Simulation summary

- a-InGaZnO4 (low density, 5.24 g/cc), O atom (bonded to 1 In, 1 Ga and 1 Zn; to 1 In, 1 Ga and 2 Zn without the defect; 3.37 Å from the defect) at an O vacancy holding two H (charge +2; as one H on metal and a hydroxyl; the missing O was bonded to 2 In and 1 Ga; nearest metals Ga at 1.8 Å, In at 2.3 Å, In at 2.4 Å, Ga at 3.2 Å and In at 3.4 Å): DFT (r2SCAN) (remark: such values missed their lab check; a learned potential made the glass) quadrupole coupling C_Q of ¹⁷O 3.63 MHz, field-gradient asymmetry η 0.29